Calculated properties

Task: estimate the HSE06 ΔSCF on r2SCAN+rVV10 geometries result for a surface Si atom (bonded to 3 Si, and to O of the adsorbate; level with the adsorbate-free surface's top heavy atom) beside reacted benzaldehyde (turned into C7H7O (with H from the slab, on Si)) on dimerized Si(100) (2×1) with a monolayer of H, one on each dimer atom (coverage = 0.85/nm2) (remark: its lab check passed, but had no case like this; other products may be lower).
Answer: Si 2p3/2 binding energy (referenced to the vacuum level of the adsorbate-free surface, calibrated to one measured line) 104.78 eV and binding energy offset of the silicon 2p3/2 photoemission peak from the substrate's own peak 0.87 eV